Within BEEF-vdW, tetragonal NaBe$_{4}$As$_{3}$ in P4/mmm (remark: doubtful: the cell is unstable against strain in DFT) is found to have an elastic stiffness coefficient c$_{11}$ of 147.2 GPa, an elastic stiffness coefficient c$_{12}$ of 1.83 GPa, an elastic stiffness coefficient c$_{13}$ of 16.60 GPa, an elastic stiffness coefficient c$_{33}$ of 76.95 GPa and an elastic stiffness coefficient c$_{44}$ of -8.40 GPa. Within PBEsol, tetragonal Li$_{2}$CP$_{2}$ in I4/mmm is found to have an elastic stiffness coefficient c$_{11}$ of 36.50 GPa, an elastic stiffness coefficient c$_{12}$ of 11.72 GPa, an elastic stiffness coefficient c$_{13}$ of 18.76 GPa, an elastic stiffness coefficient c$_{33}$ of 24.40 GPa and an elastic stiffness coefficient c$_{44}$ of -0.37 GPa. Within WC, tetragonal La in I4/mmm (remark: doubtful: the cell is unstable against strain in DFT) is found to have an elastic stiffness coefficient c$_{11}$ of 31.42 GPa, an elastic stiffness coefficient c$_{12}$ of 54.23 GPa, an elastic stiffness coefficient c$_{13}$ of 18.13 GPa, an elastic stiffness coefficient c$_{33}$ of 50.58 GPa and an elastic stiffness coefficient c$_{44}$ of 17.72 GPa. Within rVV10, cubic USn in Pm$\bar{3}$m (remark: doubtful: the cell is unstable against strain in DFT) is found to have an elastic stiffness coefficient c$_{11}$ of 57.02 GPa, an elastic stiffness coefficient c$_{12}$ of 80.94 GPa and an elastic stiffness coefficient c$_{44}$ of 41.49 GPa. Within SevenNet-0 (machine-learned potential), rhombohedral Ti$_{2}$CoPtSi$_{2}$ in R3m (remark: doubtful: it relaxed to a cell whose proportions differ from the given one's by over 8%) is found to have an elastic stiffness coefficient c$_{11}$ of 225.5 GPa, an elastic stiffness coefficient c$_{12}$ of 128.7 GPa, an elastic stiffness coefficient c$_{13}$ of 135.7 GPa, an elastic stiffness coefficient c$_{33}$ of 154.9 GPa and an elastic stiffness coefficient c$_{44}$ of -48.58 GPa. CrNi2Ga in Pm-3m was studied in MACE-MPA-0 (machine-learned potential) (remark: not the ground state), where its elastic stiffness coefficient c$_{11}$ equals 134.9 GPa, its elastic stiffness coefficient c$_{12}$ equals 151.7 GPa and its elastic stiffness coefficient c$_{44}$ equals 103.3 GPa. YCrPt6 in P4/mmm was studied in PBEsol, where its elastic stiffness coefficient c$_{11}$ equals 295.6 GPa, its elastic stiffness coefficient c$_{12}$ equals 196.6 GPa, its elastic stiffness coefficient c$_{13}$ equals 174.9 GPa, its elastic stiffness coefficient c$_{33}$ equals 311.8 GPa, its elastic stiffness coefficient c$_{44}$ equals 102.4 GPa and its Voigt-Reuss-Hill Poisson ratio ν$_{VRH}$ equals 0.333. Within PET-OMat-S (machine-learned potential), tetragonal KMnOSe in P4/nmm (remark: not the ground state) is found to have an elastic stiffness coefficient c$_{11}$ of 22.05 GPa, an elastic stiffness coefficient c$_{12}$ of 80.71 GPa, an elastic stiffness coefficient c$_{13}$ of 23.21 GPa, an elastic stiffness coefficient c$_{33}$ of 70.79 GPa and an elastic stiffness coefficient c$_{44}$ of 5.09 GPa. Within r²SCAN, cubic NbRu in Pm$\bar{3}$m (on the lattice of VRu) (remark: doubtful) is found to have an elastic stiffness coefficient c$_{11}$ of 383.9 GPa. Within MACE-MPA-0 (machine-learned potential), trigonal AgNi$_{8}$CuSn$_{2}$ in P3m1 is found to have an elastic stiffness coefficient c$_{11}$ of 235.4 GPa, an elastic stiffness coefficient c$_{12}$ of 125.6 GPa, an elastic stiffness coefficient c$_{13}$ of 92.15 GPa, an elastic stiffness coefficient c$_{33}$ of 264.2 GPa and an elastic stiffness coefficient c$_{44}$ of 19.44 GPa. rhombohedral CaTe in R$\bar{3}$m was studied in r2SCAN+D3(BJ) (remark: doubtful: the cell is unstable against strain in DFT), where its elastic stiffness coefficient c$_{11}$ equals 42.55 GPa, its elastic stiffness coefficient c$_{12}$ equals 38.38 GPa, its elastic stiffness coefficient c$_{13}$ equals 0.78 GPa, its elastic stiffness coefficient c$_{33}$ equals 12.10 GPa and its elastic stiffness coefficient c$_{44}$ equals -2.96 GPa. cubic HfGaIr$_{2}$ in Fm$\bar{3}$m was studied in PBEsol (remark: doubtful: the cell is unstable against strain in DFT), where its elastic stiffness coefficient c$_{11}$ equals 76.80 GPa, its elastic stiffness coefficient c$_{12}$ equals 311.1 GPa and its elastic stiffness coefficient c$_{44}$ equals 72.20 GPa. tetragonal Ti$_{5}$WZn$_{2}$ in I4/mmm was studied in HISS (remark: doubtful: the cell is unstable against strain in DFT), where its elastic stiffness coefficient c$_{11}$ equals 217.5 GPa, its elastic stiffness coefficient c$_{12}$ equals 104.6 GPa, its elastic stiffness coefficient c$_{13}$ equals 130.0 GPa, its elastic stiffness coefficient c$_{33}$ equals 179.3 GPa and its elastic stiffness coefficient c$_{44}$ equals 128.9 GPa. tetragonal In$_{3}$CuO in P4/mbm was studied in PBEsol, where its elastic stiffness coefficient c$_{11}$ equals 42.05 GPa, its elastic stiffness coefficient c$_{12}$ equals 92.64 GPa, its elastic stiffness coefficient c$_{13}$ equals 53.17 GPa, its elastic stiffness coefficient c$_{33}$ equals 96.40 GPa and its elastic stiffness coefficient c$_{44}$ equals -12.45 GPa. Within HSE06, rhombohedral Ba$_{2}$TlSbO$_{6}$ in R$\bar{3}$ (remark: doubtful: the cell is unstable against strain in DFT) is found to have an elastic stiffness coefficient c$_{11}$ of 137.6 GPa, an elastic stiffness coefficient c$_{12}$ of 179.9 GPa, an elastic stiffness coefficient c$_{13}$ of 88.48 GPa, an elastic stiffness coefficient c$_{33}$ of 222.8 GPa and an elastic stiffness coefficient c$_{44}$ of 14.65 GPa. Within SevenNet-l3i5 (machine-learned potential), LuAgOSe in P4/nmm is found to have an elastic stiffness coefficient c$_{11}$ of 76.95 GPa, an elastic stiffness coefficient c$_{12}$ of 135.4 GPa, an elastic stiffness coefficient c$_{13}$ of 50.60 GPa, an elastic stiffness coefficient c$_{33}$ of 106.6 GPa and an elastic stiffness coefficient c$_{44}$ of 12.99 GPa.